Calculated properties

Crystal & Symmetry & Method & Bulk modulus K [GPa] \\
\hline
Mg2Sc2N2SO & I4/mmm, no. 139 & HSE06 & 156 \\
K4ZnNiSe4 & C2/m, no. 12 & PBEsol & 30 \\
Li2Ni4AsP3 & Amm2 & PBEsol & 123 \\
ordered Ge0.9Si0.1 & I-4, no. 82 & PBEsol & 70 \\
TaTiVCu & Ama2, no. 40 & SevenNet-0 (machine-learned potential) & 164 \\
LaMo5 & P4/mmm & r²SCAN & 147 \\
Zn5CdTe6 & P31m, no. 157 & bond-order (force field) & 53 \\
CaMg2SbAs & P3m1, no. 156 & r²SCAN & 49 \\
SnPb & P4/mmm, no. 123 & PBEsol & 52 \\
BaMgB2O5 & C2 & PBEsol & 57 \\
TiZrCGe & P-6m2, no. 187 & MACE-MPA-0 (machine-learned potential) & 147 \\
Ag3SbO4 & P-43n, no. 218 & MACE-MPA-0 (machine-learned potential) & 72 \\
Ag4Sn2S2Te3Se & P1 & PET-OMat-S (machine-learned potential) & 40 \\
Al3In2NAs4 & Imm2 & MACE-MPA-0 (machine-learned potential) & 71 \\
Sc3PtO & Pm-3m & PBEsol & 140 \\
Ti3ZnN & P6_3/mmc, no. 194 & PBEsol & 147 \\